Calculated properties

YZn4 in I4/mmm
functional: r²SCAN
mean atoms-in-molecules (AIM) charge on Y: 1.56 e
mean atoms-in-molecules (AIM) charge on Zn: -0.39 e

Sc₂Zn₁₆Sn in R3m, No. 160
functional: r²SCAN
compression modulus: 93 GPa

Ag₈In in I4/mmm, No. 139
functional: r²SCAN
average atomic basin volume of silver from Bader analysis: 17.7 Å³
average atomic basin volume of indium from Bader analysis: 18.1 Å³

GeVTe₄ in Cmc2₁, No. 36
functional: r2SCAN+rVV10
average volume per atom: 27.9 Å^3/atom

CuScOSe in P4/nmm, No. 129
functional: r²SCAN
E_f: -2.02 eV/atom

Ca2ZnAsP in Cmc21
functional: r²SCAN
single-crystal elastic constant C11: 134 GPa
single-crystal elastic constant C12: 37.9 GPa
single-crystal elastic constant C13: 30.8 GPa
single-crystal elastic constant C22: 94.9 GPa
single-crystal elastic constant C23: 39.1 GPa
single-crystal elastic constant C33: 64.1 GPa

YSiBO₅ in P3₁21, No. 152
functional: r²SCAN
energy above the hull (EAH): 35 meV/atom
atomization energy per atom: 6.86 eV/atom
calculated density: 4.13 g/cm3

AsPSe₄ in C2/c, No. 15
functional: r2SCAN+rVV10
average volume per atom: 29.5 Å^3/atom

brandtite Ca₂Mn(AsO₄)₂·2H₂O
functional: r2SCAN+U
ratio of bulk modulus to shear modulus: 2.03
speed of longitudinal sound waves: 5.93 km s⁻¹
transverse acoustic velocity: 3.24 km s⁻¹
average acoustic velocity: 3.61 km s⁻¹
Debye temperature (ΘD): 485 K
minimal lattice thermal conductivity (k_min): 1.4 W/m·K

CaCuGa in Pnma, No. 62
functional: r²SCAN
mean atoms-in-molecules (AIM) charge on Ca: 1.35 e
mean atoms-in-molecules (AIM) charge on Cu: -0.76 e
mean atoms-in-molecules (AIM) charge on Ga: -0.59 e

CsInPo2 in I4/mcm
functional: HSE06
calculated electronic band gap: 1.47 eV

Hf₃Rh₂Ga₃ in P-62m, No. 189
functional: r²SCAN
CIELAB lightness L*: 79
CIELAB a* (+ red, − green): 2
yellowness (b*): 3
chroma C*: 4